Calculated properties

| compound | space group | case | theory | remark | result |
|---|---|---|---|---|---|
| PdTa₂Te₃Se₃ | - | 2D form | PBEsol | doubtful | vacuum work function 4.7 eV |
| beta-yttrium disilicate(110) | C2/m | 10.7 Å film | HSE06@PBE | - | calculated energy band gap 5.9 eV |
| alpha-LiH₂N | - | neutral missing lithium atom (v(Li)) (4-fold site), 32-atom cell | WC | - | net spin magnetization integrated over the cell 1 μ_B; largest single-site spin moment (m_max) 0.074 μ_B |
| cubic ordered Si₀.₁₂₅Ge₀.₈₇₅ | P4̄3m | - | GFN1-xTB (tight binding) | - | ω_max(Γ) of the simulation cell 305.4 cm^-1; ΔH_mix from the Fd3̄m end members Si and Ge -19.14 meV atom⁻¹ |
| orthorhombic P₂Te₃(010) | Pnma | 5.8 Å film | PBE | - | CBM depth below vacuum 4.5 eV |
| tetragonal silver tantalum antimonide (AgTa₂Sb₃) | P4̄m2 | neutral missing antimony atom (v(Sb)) (8-fold site), 24-atom cell, from the pure elements | rVV10 | doubtful: it includes the strain energy of another functional's geometry | defect formation enthalpy ΔHf 1.6 eV |
| orthorhombic TiPt₃ intermetallic | Cmmm | under -0.5% of biaxial strain in the (110) plane | LDA | - | density of states within about 0.4 eV of the Fermi energy 0.553 states/eV per atom |
| Ba2Ag2CS | P-6m2 | (11-20) surface, 4.3 Å film | PET-OMAD-S (machine-learned potential) | - | surface energy γ 0.4 J m-2 |
| Sr2ZnWO6 | P21/c | (010) surface, 8.5 Å film | PBE | - | surface energy γ 0.9 J m-2 |
| GeSi5N8 | Pm | O substituting for N (site 1 of 8), 1 in 16 | PBEsol+D3(BJ) | - | net spin magnetization integrated over the cell 1 μ_B; largest single-site spin moment (m_max) 0.401 μ_B |
| rhombohedral InGaAsSb | R3m | substitutional phosphorus impurity at the arsenic site (P(As)), under +1.5% of biaxial strain in the (0001) plane (on the ordered crystal's own axes), 1 in 7 | PET-MAD-S 1.6 (machine-learned potential) | - | energy of substitution 0.2 eV |
| orthorhombic HgZn₄Se₄Te(100) | Imm2 | 8.4 Å film | r²SCAN+D4 | doubtful: it includes the strain energy of another functional's geometry | surface energy γ 0.4 J m-2 |
| trigonal copper indium oxide (CuInO₂) | P3m1 | (112̄0) surface plane, 3.5 Å film | PBE | - | CBM depth below vacuum 4.2 eV |
| Ge6Si3C | Cm | - | PET-OMat-S (machine-learned potential) | - | B0 77 GPa |
| SnSiO4 | Cmmm | - | PBEsol | doubtful: it includes the strain energy of another functional's geometry | heat of formation -2.1 eV/atom |
| AlInB6N4P4 | Pm | - | r²SCAN+D3(BJ) | doubtful | heat of formation -0.2 eV/atom |